formula, symmetry, functional, calculated band gap [eV]
Ge₃Pb₃C₂, "R3m, No. 160", revPBE, 0.00